RbKSc2P2O [I4mm]; vdW-DF-C09; density of electronic states g(E) within roughly 0.2 eV on either side of the Fermi level 0.196 states/eV per atom